According to r2SCAN+rVV10+SOC, Hf3Co6B3Si2Ge (Fmm2) has a DOS near E_F (about ±0.4 eV) of 0.432 states/eV per atom. According to SevenNet-l3i5 (machine-learned potential), Pd₅Co₃Ti (Imm2) has a Voigt–Reuss–Hill shear modulus of 58.76 GPa, a modulus of elasticity (Hill average) of 159.4 GPa, a Poisson's ratio ν_H in the Hill approximation of 0.356, a polycrystalline longitudinal elastic wave velocity v_l of 5.139 km s⁻¹, an isotropic aggregate V_S of 2.428 km s⁻¹ and a Debye characteristic temperature from elastic data of 337.4 K.